the reaction Pt(CH2CHCH2)2* + O* → Pt(CH2CHCH2)(CH2CCH2)* + OH* on Pt(111) / harmonic transition-state theory on RPBE//rev-vdW-DF2 / log10 of the site-normalized forward rate constant in s⁻¹ at unit coverages, 200 °C: 1.5 / log10 of the site-normalized forward rate constant in s⁻¹ at unit coverages, 300 °C: 3.7 / log10 of the site-normalized forward rate constant in s⁻¹ at unit coverages, 400 °C: 5.2 / common logarithm of the rate constant of the back reaction in s⁻¹ per site, at 300 °C and unit coverages: 2.9
CH3CH(CH3)NCCH3* dissociation to CH3CH(CH3)NCCH2* and H* on NiSi(010) with mixed Ni/Si termination (indexed with b < a < c) / harmonic transition-state theory on r2SCAN+rVV10//rev-vdW-DF2 (remark: the same calculation in rev-vdW-DF2 missed its lab check on barriers) / decadic logarithm of the forward rate coefficient in s⁻¹ at 200 °C: 4.4 / decadic logarithm of the forward rate coefficient in s⁻¹ at 300 °C: 5.8 / decadic logarithm of the forward rate coefficient in s⁻¹ at 400 °C: 6.9 / common logarithm of the rate constant of the back reaction in s⁻¹ per site, at 300 °C and unit coverages: 4.3
hexagonal GaN, P–vacancy complex (P_{N}–Va_{Ga}), charge -3 / r2SCAN meta-GGA (remark: such values missed their lab check, which had only other elements) / Ga 2p binding-energy shift from the defect-free crystal in the initial-state approximation (average of 3 atoms 2.7 Å from the defect center): -1.19 eV / Ga 2p binding energy shift relative to defect-free bulk in the initial-state approximation (single atom 3.0 Å from the defect centre): -1.33 eV / Ga 2p binding-energy shift from the defect-free crystal in the initial-state approximation (average of 4 atoms 3.2 Å from the defect center): -1.37 eV / Ga 2p binding energy shift relative to defect-free bulk in the initial-state approximation (single atom 3.5 Å from the defect centre): -1.34 eV / Ga 2p binding energy shift relative to defect-free bulk in the initial-state approximation (single atom 3.6 Å from the defect centre): -1.34 eV / Ga 2p binding-energy shift from the defect-free crystal in the initial-state approximation (average of 2 atoms 3.7 Å from the defect center): -1.37 eV
amorphous oxide of Ga and Zn in the atomic ratio 1:2, Ga atom (bonded to 4 O; 3.05 Å from the defect) at interstitial H (charge -1; as H on metal; nearest metals Zn at 1.6 Å, Zn at 1.6 Å, Ga at 3.0 Å, Zn at 3.5 Å and Zn at 3.6 Å) / HSE06 on r2SCAN geometries (remark: such values missed their lab check; a learned potential made the glass; usually not the lowest form at this charge; includes a lasting rearrangement of the glass) / C_Q (e²qQ/h) of ⁷¹Ga: -12.3 MHz